First-principles data

DFT-HSE06 run on trigonal Co5Pd3 (P3m1) (remark: doubtful: it includes the strain energy of another functional's geometry) finished: formation energy = -0.12 eV/atom
SevenNet-0 (machine-learned potential) run on MgAg2GaF7 (Imma), Cl substituting for F (next to 1 Ga), 1 in 28 finished: substitution energy = 1.50 eV
EAM (force field) run on orthorhombic AuAg (Pmma) finished: volume = 16.9 Å³/atom
DFT-r2SCAN run on tetragonal VPt4Ni3 (I4/mmm) (remark: doubtful) finished: density of states within about 0.4 eV of the Fermi level = 1.069 states/eV per atom, spin polarisation near the Fermi level = -53.69 %, largest spin moment on one atom = 0.881 μB
DFT-PBEsol run on tetragonal Mg2SiTe4 (I-42m), neutral magnesium vacancy (V_Mg), 56-atom cell, from the pure elements finished: formation energy = 3.30 eV
OFR2 run on tetragonal AuCu3 (I4/mmm) (remark: doubtful: it includes the strain energy of another functional's geometry) finished: formation energy = -0.03 eV/atom [lab value: AuCu3 (phase not stated): formation enthalpy -27.5 kJ/mol, or -0.0712 eV/atom (298 K)]
DFT-HSE06 run on triclinic Mg9LaRh3 (P-1), neutral antisite rhodium on the magnesium sublattice (Rh_Mg) (next to 8 Mg and 2 Rh), 26-atom cell, from the pure elements (remark: doubtful: it includes the strain energy of another functional's geometry) finished: formation energy = -1.00 eV
DFT-HSE06 run on tetragonal Y5Cu4Ga (P4/mmm), (110) slab, 4.9 Å film (remark: doubtful) finished: density of states within about 0.2 eV of the Fermi level = 0.808 states/eV per atom